| crystal | symmetry | case | method | γ_surf [J/m^2] |
|---|---|---|---|---|
| D022 TaNi3 | I4/mmm | (110) surface, spin polarization neglected | r²SCAN | 2.95 |
| ordered Cd0.5Zn0.5GeAs2 | I-4 | (100) surface | r2SCAN+rVV10 | 0.79 |
| HfZrO | Cmmm | (021) surface | r²SCAN | 1.56 |
| Ru4AlGe3 | P4/mmm | (001) surface | r²SCAN | 1.55 |